Calculated properties

According to rev-vdW-DF2, CF3C(O)CC(CF3)O adsorbed on Al/Cu-terminated η2-CuAl(001) (axes b < c < a) has a closest O(ads)–Al(surf) contact of 1.80 angstrom, a closest C(ads)–Al(surf) contact of 2.10 angstrom, a max. O-C bond length (adsorbate) of 1.32 angstrom, a r_max(C–C), adsorbate-internal bonds of 1.54 angstrom and a max. C-F bond length (adsorbate) of 1.37 angstrom.